Simulation summary

- gas-phase TeO₂Cl fragmenting into TeO₂ and atomic chlorine: PBE0-D3(BJ)//ωB97X-D3(BJ) (remark: not checked against measurements) dissociation energy at 0 K 1.40 eV
- bare Cu2O(111), ordered monolayer of the phosphonic acid C12H11O3P (R-PO(OH)2 → RPO3H* + H*, R = biphenyl-4-yl, H* on a surface anion), 3.23 molecules per nm², 1 per cell: rev-vdW-DF2 (remark: this kind of calculation missed its lab check; such tilts were far too large; a non-stoichiometric surface may be more stable; includes a rearrangement of the surface) cant angle of the chains from the surface normal 44 degrees
- 2H-MoS₂ (space group P6₃/mmc, hexagonal), pair made of C substituting for S and F substituting for S, 2H structure, lattice parameters fixed at measured values, net charge -1: r²SCAN average partial charge from Bader analysis of 2 molybdenum atoms 1.7 Å away from the defect center 1.42 e, net Bader charge of one molybdenum atom located 2.1 Å from the centre of the defect 1.32 e, average partial charge from Bader analysis of 2 sulfur atoms 3.3 Å away from the defect center -0.63 e, average partial charge from Bader analysis of 2 sulfur atoms 3.4 Å away from the defect center -0.66 e, average partial charge from Bader analysis of 4 sulfur atoms 3.5 Å away from the defect center -0.65 e, average partial charge from Bader analysis of 2 sulfur atoms 3.6 Å away from the defect center -0.65 e
- (0001)-oriented wurtzite-phase ZnO, surface-hydroxylated to 5.6 bridging OH groups/nm², surface O atom (bonded to H and 3 Zn; level with the adsorbate-free surface's top heavy atom) beside the adsorbed product of the step OH* + aniline → NHPh* + H2O, 0.92 nm⁻² coverage: r²SCAN on r²SCAN+rVV10 geometries (remark: the slab has an unscreened polarization field; the product may have lower forms) initial-state Bader charge of O (no core hole) -1.30 e, final-state Bader charge of O, including the core-hole charge -0.84 e
- the gas-phase dissociation BMe(OiPr) → B(OiPr) + CH3: PBE0-D3(BJ)//ωB97X-D3(BJ) (remark: not checked against measurements) dissociation energy at 0 K 2.61 eV
- CH₃C(CH₂)NCCHN on Ni-terminated δ-Ni₂Si(100), axes b < a < c: rev-vdW-DF2 (remark: this method missed its lab check) formation energy relative to CH₄(g), NH₃(g) and H₂(g) 5.98 eV
- isolated system of one neutral phosphorus atom and one neutral nickel atom, lowest-lying state found, unrestricted orbitals: scalar-relativistic r²SCAN N↑ − N↓ at 0.6 Å separation 1, N↑ − N↓ at 0.7 Å separation 1, N↑ − N↓ at 0.8 Å separation 3, N↑ − N↓ at 0.9 Å separation 3, N↑ − N↓ at 1 Å separation 3, N↑ − N↓ at 1.1 Å separation 3
- 2H-Se₂W, Pt substituting for W: r²SCAN+rVV10 with HSE06 band edges (remark: spin-orbit coupling matters here, and is left out; less sure for a partly filled d or f shell) (0/1−) level relative to the valence band maximum 0.79 eV, (0/1−) level's depth below the conduction band minimum 0.72 eV
- an O vacancy in a stack of monoclinic HfO2(010) between Mo(110) electrodes, 8.7 Å from the electrode's outer plane at interface 1, in the monoclinic HfO2, at a site bonded to 3 Hf, 9.4×10¹³ per cm²: HSE (remark: one site in one model; not checked against measurements) formation energy at the Fermi energy of the electrode, using the O₂ molecule as the chemical potential reference 6.59 eV, reaction energy for O scavenging from this site by the electrode, interstitial incorporation in its interior (negative = exothermic) 6.11 eV, energy change on moving this site's O atom to the closer interface (negative if energetically favorable) 2.17 eV
- amorphous Si₃N₄ with NH₂ and NH surface densities of 4.3 and 4.3 nm⁻², respectively, Mg atom (bonded to 6 C, and to 2 N of the surface) of intact adsorbed MgCp2, 0.86 nm⁻² coverage: HSE06 ΔSCF on r²SCAN+rVV10 geometries (remark: its lab check passed, but had no case like this; one small patch, and a learned potential made the glass; the surface is metastable, as it has a lower form; partly dissociated, with a bond stretched by over 18%; its calibration, in a metal, may not carry over) Mg 2p3/2 core-level binding energy (CLBE, from the surface's pre-adsorption vacuum level, aligned to one measured peak) 54.27 eV
- clean Ir(111) surface, C atom (bonded to 3 H and N; one of 8 alike) of intact adsorbed Sn(NMe2)4, 0.98 nm⁻² coverage: r²SCAN+rVV10 (remark: partly dissociated, with a bond stretched by over 18%; at best metastable, as a reacted form is lower) shortest C-H bond distance 1.09 Å, length of the longest carbon–hydrogen bond 1.10 Å, carbon–nitrogen bond length 1.45 Å, height along the surface normal, measured from the adsorbate-free slab's topmost heavy atom 5.1 Å
- anatase O₂Ti, In substituting for Ti: DD-RSH-CAM (remark: this charge state isn't settled) nearest-neighbour In–O distance, charge state -1 2.08 Å, indium displacement from the lattice site in the -1 charge state 0.00 Å
- gaseous InCl3(NCMe)⁺, doublet, cation of: (acetonitrile)trichloroindium: ωB97X-D3(BJ) highest Cl Hirshfeld spin population 0.50, Hirshfeld spin population on the acetonitrile ligand 0.00
- CH₃I(a) → CH₃(a) + I(a) on the Ni(111) facet: harmonic transition-state theory on r²SCAN+rVV10//rev-vdW-DF2 (remark: the same calculation in rev-vdW-DF2 missed its lab check on barriers) log10 k_fwd (s⁻¹) at 200 °C 9.9, log10 k_fwd (s⁻¹) at 300 °C 10.5, log10 k_fwd (s⁻¹) at 400 °C 10.9, log₁₀(k_−1/s⁻¹), reverse step, per site with θ = 1 for each reacting adsorbate, T = 300 °C -4.8, log10 γ at 300 °C, γ = reaction probability per gas-surface collision 0.0
- H-passivated Si(001)-(2×1) with a single As atom in the closest equivalent top-layer position that has no bond to the reaction site, reaction H* + H* → H2(g) (recombinative desorption) at neighbouring atoms of two dimers in one row (Si-H and Si-H), As with no H attached, in-plane cell area 2.36 nm2: RPBE//r²SCAN+rVV10 (remark: not checked against measurements) ΔE_rxn (separated products) 2.09 eV, ΔE_rxn (adsorbed products, before desorption) 2.11 eV, energy of desorption of the gaseous product -0.02 eV
- hydroxylated m-HfO₂(1̄11) surface (OH coverage: 2.3 nm⁻² terminal, 2.3 nm⁻² bridging), band of the bend of OH bonded to Hf (mixed with the torsion of OH bonded to Hf; the lower in wavenumber of 2 such; one mode per cell) at the reacting site after the step Mo(CO)6 → Mo(CO)5* + CO, in-plane cell area of 1.3 nm²: GGA-PBEsol (remark: not checked against measurements; the product may have lower forms; less sure, as it couples to atoms that were held; rough, from few k-points) in-plane infrared intensity Ix + Iy per cell 150 km/mol
- the gas-phase dissociation GeH2(OH)⁺ → GeH2 + OH⁺: ωB97M-V//ωB97X-D3(BJ) (remark: not checked against measurements) energy change on dissociation at 0 K 8.57 eV
- Mo(CO)₆ adsorbed on the Mo (111) facet: r²SCAN+rVV10//rev-vdW-DF2 (remark: the same calculation in rev-vdW-DF2 missed its lab check) adsorption energy E_ads (negative = bound) -5.00 eV, energy of formation from Mo(s), CH₄(g), H₂O(g) and H₂(g) 8.16 eV
- HF(ads) on clean Cu(110), molecular adsorption, coverage 0.93 nm⁻²: rev-vdW-DF2 (remark: the same calculation in r2SCAN+rVV10 missed its lab check) adsorption energy (negative if bound) -0.24 eV
- the gas-phase reaction Ti(CH3CH(CH3)O)4 → Ti(CH3CH(CH2)O)(CH3CH(CH3)O)2 + CH3CH(CH3)OH: r²SCAN-D4//PBE0-D3(BJ) (remark: the same calculation in ωB97M-V missed its lab check on main-group barriers; the saddle lies below the separated products) ΔH‡(298 K), single step 191.4 kJ/mol
- the Σ43 (335)[1-10] symmetric tilt grain boundary in rock-salt TaC: PBEsol with spin–orbit coupling + Landauer transport (remark: the same calculation in r2SCAN missed its lab check on pure metals' clean boundaries) Sharvin-corrected specific resistance 1.13 fΩ m², electron reflection coefficient R (mean) 55.8 %, Landauer conductance divided by cross-sectional area 0.4945 ×10¹⁵ S/m²
- wurtzite-phase AlN (0001) layer between two grounded W-terminated WN (0001) contacts, 8 cation layers, NiAs-type WN pseudomorphic to the film, single ferroelectric domain, abrupt junctions: TASK on r²SCAN+rVV10 geometries (remark: not checked against measurements) out-of-plane electric field E_film (negative if opposed to the polarization P) 4.4 MV/cm
- W in place of one N atom 0.8 Å below the N-terminated ε-TaN(10-11) surface, W relaxes off the site: RPBE on rescaled rev-vdW-DF2 geometries (remark: the same calculation in rev-vdW-DF2 missed its lab check on pure metals) substitution energy (W taken from solid W, N returned to gaseous NH3 minus 3/2 H2) 2.97 eV
- gaseous SnMe2(tBu), name: (tert-butyl)dimethyltin: binary-encounter-Bethe (BEB) theory on Hartree-Fock orbitals with an ωB97M-V threshold (remark: not checked against measurements) total EI cross section (8 eV) 0.233 Å², total EI cross section (10 eV) 0.768 Å², total EI cross section (12 eV) 1.67 Å², total EI cross section (15 eV) 3.45 Å², total EI cross section (20 eV) 8.28 Å², total EI cross section (30 eV) 15.0 Å²
- the gas-phase dissociation PHCl2 → PHCl + Cl: r²SCAN-D4//ωB97X-D3(BJ) (remark: not checked against measurements) dissociation energy at 0 K 3.28 eV
- Al-doped, O-deficient tetragonal Hf₀.₅Zr₀.₅O₂ (P42/nmc) with Al on 6.25% of cation sites and compensating vacancies on 1.56% of O sites, 0 GPa, Hf₁₅Zr₁₅Al₂O₆₃ quasirandom supercell, single configuration: HSE (remark: not checked against measurements; the tetragonal cell is distorted, and is tetragonal only on average; the cell is held, and may deform if free) ε∞ (mean) 4.43
- a-InGaZnO (In:Ga:Zn = 4:1:1), O atom (neighbours Zn at 1.92 Å (which has 5 O), In at 2.00 Å (5 O), In at 2.06 Å (6 O)), undefected host, quenched structure no. 2, broadening width 1 eV, energies corrected to reproduce the experimental peak in ZnO: r²SCAN with a full core hole (remark: not checked against measurements; a learned potential made the glass) absolute height of the 1st of 3 peaks in the oxygen K-edge absorption spectrum 0.78 Mb, O K-edge XAS intensity at the top of peak 2 of 3 (as a cross section) 0.86 Mb, O K-edge XANES peak cross-section (peak 3 of 3) 0.55 Mb
- Hf-substituted β-Ga₂O₃ (C2/m, Hf on Ga sites, Hf/(Hf+Ga) = 4.17 at.%, 1.6×10²¹ cm⁻³), r2SCAN cell dimensions of the dopant-free crystal, periodic neutral dopants on 6-coordinate sites with O ligands, local point group m, spin-orbit effects excluded: r²SCAN (remark: not checked against measurements) Fermi energy measured from the bottom of the conduction band in the dopant-free host with as many added electrons and a uniform neutralizing background 1.364 eV
- CCN adsorbed on Si-terminated CoSi2(111): RPBE//rev-vdW-DF2 (remark: the same calculation in rev-vdW-DF2 missed its lab check) formation energy relative to CH₄(g), NH₃(g) and H₂(g) 5.26 eV
- hydroxylated monoclinic ZrO2(-111), with 4.5 bridging OH per nm², reaction OH* + aniline → NHPh* + H2O, 1.33 nm² cell, gas at 10 Pa: transition-state theory on rev-vdW-DF2//r²SCAN+rVV10 (remark: this method missed its lab check on sticking probabilities) decadic logarithm of the reaction probability per incident molecule at 250 °C -2.3
- isolated system of one neutral carbon atom and one neutral rubidium atom, lowest-energy state found, classical scattering from the repulsive branch, as a function of c.m. collision energy: scalar-relativistic ωB97M-V (remark: not checked against measurements) σm at 100 eV 2.59 Å², σm at 300 eV 1.45 Å², σm at 1000 eV 0.645 Å², σm at 3000 eV 0.274 Å²
- a-InZnO (In:Zn = 1:3), O atom (neighbours Zn at 1.94 Å (which has 4 O), Zn at 2.05 Å (5 O), In at 2.09 Å (5 O), In at 2.24 Å (5 O); 2.53 Å from the defect) at interstitial H (charge -1; as H on metal; nearest metals Zn at 1.6 Å, Zn at 1.8 Å, In at 2.2 Å, Zn at 2.6 Å and Zn at 3.4 Å): HSE06 ΔSCF on r²SCAN geometries (remark: not checked against measurements; a learned potential made the glass; usually not the lowest form at this charge; includes a lasting rearrangement of the glass; without the cell's charged background, about 0.2 eV higher per unit of positive charge) O 1s binding energy relative to the average for oxygen in the defect-free film 0.10 eV